First-principles data

compound	space group	theory	ΔHf [eV per atom]
SnBi2Se2Te2	R3m	DFT (LDA)	-0.3